Simulation summary

thermal ALD of TiSi2 on Si-terminated C49-TiSi2(021) (axes a < c < b) from Ti(N(CH3)2)4, then Si2Cl6, then H2, doses: 10 Pa for 2 s then 100 Pa for 10 s then 100 Pa for 10 s, with 5 s purges
functional: a mean-field microkinetic model on r²SCAN+rVV10//rev-vdW-DF2 (worse than guessing on published processes)
remark: this model missed its lab check; the model has no sink for the precursor's carbon, so any that stays limits growth; no growth of TiSi2, with solid TiN favoured; that may be false, as this functional puts deposition too far uphill
net per-cycle Si growth at 100 °C: 0.00 atoms/nm²
net per-cycle Ti growth at 100 °C: 0.00 atoms/nm²
net per-cycle Si growth at 200 °C: 0.00 atoms/nm²
net per-cycle Ti growth at 200 °C: 0.00 atoms/nm²
net per-cycle Si growth at 300 °C: 0.00 atoms/nm²
net per-cycle Ti growth at 300 °C: 0.00 atoms/nm²

WOCl4/SiH3Cl thermal ALD of WSi2 (WOCl4 dosed first) on Si-terminated t-WSi2(112) (t = tetragonal), doses: 10 Pa for 2 s then 100 Pa for 10 s, with 5 s purges
functional: a mean-field microkinetic model on rev-vdW-DF2 (worse than guessing on published processes)
remark: this model missed its lab check; some by-products' volatility is assumed; saturation is unsure, as dense layers rebuild the surface; no growth of WSi2, with solid SiO2 favoured; that may be false, as this functional puts deposition too far uphill
net per-cycle Si growth at 100 °C: 0.00 atoms/nm²
net per-cycle W growth at 100 °C: 0.00 atoms/nm²
net per-cycle Si growth at 300 °C: 0.00 atoms/nm²
net per-cycle W growth at 300 °C: 0.00 atoms/nm²

thermal ALD of TaSi2 on Si-terminated TaSi2(10-12) from TaCl5, then Si3H8, doses: 10 Pa for 2 s then 100 Pa for 10 s, with 5 s purges
functional: a mean-field microkinetic model on RPBE//rev-vdW-DF2 (worse than guessing on published processes)
remark: this model missed its lab check; some by-products' volatility is assumed; saturation is unsure, as dense layers rebuild the surface; no growth of TaSi2; that may be false, as this functional puts deposition too far uphill
net per-cycle Si growth at 100 °C: 0.00 atoms/nm²
net per-cycle Ta growth at 100 °C: 0.00 atoms/nm²
net per-cycle Si growth at 200 °C: 0.00 atoms/nm²
net per-cycle Ta growth at 200 °C: 0.00 atoms/nm²
net per-cycle Si growth at 300 °C: 0.00 atoms/nm²
net per-cycle Ta growth at 300 °C: 0.00 atoms/nm²